We ran DFT (r2SCAN) on an O atom (bonded to 3 In and 1 Ga; 2.61 Å from the defect) at an O vacancy holding one H (charge -1; as H on metal; the missing O was bonded to 3 In and 1 Ga; nearest metals Ga at 1.3 Å, In at 1.7 Å, In at 2.6 Å, In at 2.6 Å and In at 3.7 Å) in amorphous In-Ga oxide (In:Ga = 3:1) (remark: such values missed their lab check; a learned potential made the glass; metals trap two of the electrons, and in HSE06 such forms are almost never as stable as charge +1) and found that its C_Q(¹⁷O) is 2.73 MHz and its η (EFG) is 0.62. We ran rev-vdW-DF2//r²SCAN+rVV10 on MoCl5 adsorbed on a full inhibitor layer of (dimethylamino)trimethylsilane (bound by SiMe3(NMe2) → SiC5H14N* + ½ H2; 1.8 per nm²) on Pt (111), bare (simulation cell cross-section 1.67 nm²) (remark: not checked against measurements; its electronic state is in doubt; the inhibitors move aside, over an unknown barrier) and found that its E$_{ads}$ of the molecule (negative = bound) is -1.47 eV. We ran rev-vdW-DF2 on CH$_3$C(CH$_2$)CH$_2$ on N/Ti-terminated TiN(100) (remark: this method missed its lab check) and found that its formation energy (reference species: CH$_4$(g), H$_2$(g)) is 2.86 eV. We ran r²SCAN+rVV10 on trisilylamine adsorbed on α-cristobalite SiO2(101) with 4.9 single silanols per nm² (coverage 0.61 per nm², intact) and found that its d$_{min}$(H_ads···H_surf), nonbonded is 1.88 Å and its largest change in silicon-hydrogen bond length on adsorption is 0.011 Å. We ran r²SCAN+rVV10 on one HF molecule in phosphosilicate glass with one P to eight Si (modelled as Si32P4O74) (at one cell's bottleneck, centred 2.12 Å from the nearest atom of the undisturbed glass, closest contact H to O 1.96 Å, at the transition state) (remark: the glass is a bond-switching model; a lower path may be missing) and found that its total Bader charge of the molecule is -0.03 e, its internuclear distance of the molecule's bond is 0.944 Å, its max. glass-atom displacement is 0.49 Å and its strain energy stored in the glass is 0.26 eV. We ran DFT (r2SCAN) on Bi at the La position in bixbyite La$_2$O$_3$ (site 8a, first coordination shell 6 × O, average site–O distance 2.45 Å) and found that its r$_{min}$(Bi–O), charge state q = +2 is 2.17 Å, its off-center distance of the Bi dopant, charge state +2 is 0.00 Å, its r$_{min}$(Bi–O), charge state q = 0 is 2.39 Å, its off-center distance of the Bi dopant, charge state 0 is 0.01 Å, its r$_{min}$(Bi–O), charge state q = -2 is 2.36 Å and its off-center distance of the Bi dopant, charge state -2 is 0.83 Å. We ran LAK + Boltzmann transport with a constant mean free path on LaRh$_2$Si$_2$ in No. 139 (at the r2SCAN equilibrium geometry) (remark: the same calculation in r2SCAN missed its lab check) and found that its apparent Hall density at T = 295 K based on the magnitude of the average R$_H$ is 9.24 ×10²² cm⁻³ and its μ$_H$/λ at 295 K (mean free path λ in nm) is 0.417 cm2/V·s. When wurtzite Al0.75Sc0.25N with Ga on 8.33% of the cation sites ((0001) film at +2% biaxial strain, one quasi-random Al32Sc12Ga4N48 cell) is calculated with DFT (LDA) (remark: not checked against measurements), the a-axis lattice constant is 3.268 Å and the lattice constant c is 4.851 Å.